DFT results

Calculations on RuBO3 [R-3c] (temperature: 300, mass of: Ru, mass: 69.7) with Boltzmann equation in the hybrid HSE06, with Ru's mass set to 69.7 (remark: without scattering by spins) yield a lattice thermal conductivity along the b axis at 300 K from the Boltzmann transport equation in HSE06 with the atomic mass of one element changed of 57.53 W m⁻¹ K⁻¹ and a κ<sub>ph</sub> parallel to c at 300 K from the Peierls–Boltzmann equation at the HSE06 level, with one element assigned a different mass of 52.50 W m⁻¹ K⁻¹.